Simulation summary

Q: What does PBEsol give for a Na-on-Ag substitution (NaAg) (3-fold site) in Ag₅Pb₂O₆ in P3̄1m, #162 (1 out of 10)?
A: The substitution energy is -2.30 eV.